According to rev-vdW-DF2, AlF3* on Al/Ir-terminated IrAl(110) has a minimum bond length from adsorbed-species aluminum to surface iridium of 2.46 Å, a shortest Al-Al bond length at the adsorbate/surface interface of 2.85 Å, a minimum bond length from adsorbed-species fluorine to surface aluminum of 1.91 Å and a longest Al–F bond in the adsorbed species of 1.81 Å.